Calculated properties

Q: What does DFT (r2SCAN) give for tetragonal SnAl2Te (space group I-42d)?
A: The lattice parameter a is 6.220 Å and the c lattice constant is 12.53 Å.

Q: What does DFT (r2SCAN) give for tetragonal Cu5NiPt2 (space group P-4m2)?
A: The lattice parameter a is 3.681 Å and the c lattice constant is 14.60 Å.

Task: estimate the DFT (r2SCAN) result for Au_{Zn} in tetragonal Zn4NiRh2 (space group I4/mmm) (site fraction 1/16).
Answer: lattice parameter a 5.758 Å, c lattice constant 6.048 Å, mean dopant-site bond length (CN = 6) 2.631 Å and ΔV_atom/V_atom 1.309 %

Q: What does hybrid DFT (HSE06) give for Cl_{Br} (2-fold site) in orthorhombic PbTlBr3 (space group Cmcm) (site fraction 1/18)?
A: The lattice parameter a is 4.422 Å, the b is 14.56 Å, the c lattice constant is 11.20 Å, the mean dopant-site bond length (CN = 2) is 2.892 Å and the ΔV_atom/V_atom is -0.477 %.

Task: estimate the DFT (r2SCAN) result for Au_{Ni} in rhombohedral Cu2NiMg4 (space group R-3m) (site fraction 1/4).
Answer: lattice parameter a 4.391 Å, c lattice constant 21.19 Å, mean dopant-site bond length (CN = 14) 2.876 Å and ΔV_atom/V_atom 1.707 %

Q: What does DFT (r2SCAN) give for Cd_{Sb} in triclinic CuBaSbSe3 (space group P-1) (site fraction 1/6)?
A: The lattice parameter a is 4.147 Å, the b is 8.930 Å, the c lattice constant is 9.220 Å, the mean dopant-site bond length (CN = 6) is 2.860 Å and the ΔV_atom/V_atom is 0.476 %.

Task: estimate the DFT (r2SCAN) result for Bi_{S} in monoclinic HgCu2SiS2Te2 (space group C2) (site fraction 1/8).
Answer: lattice parameter a 12.53 Å, b 5.855 Å, c lattice constant 5.833 Å, mean dopant-site bond length (CN = 3) 2.628 Å and ΔV_atom/V_atom 2.921 %

Q: What does DFT (r2SCAN) give for Hf3O (space group P6322)?
A: The lattice parameter a is 5.570 Å and the c lattice constant is 5.100 Å.